DFT-r2SCAN gives BaInI3 (Pnma) a volume of 45 Å³ per atom.